Computed values

Crystal	Space group	System	Theory	Remark	Surface energy σ [J/m²]
PdIn2	Fddd	(010) surface, slab thickness = 9.8 Å	DFT (r2SCAN)	-	0.78
Ag3Al	C2/m	(100) surface, slab thickness = 10.0 Å	OFR2	doubtful: it includes the strain energy of another functional's geometry	1.14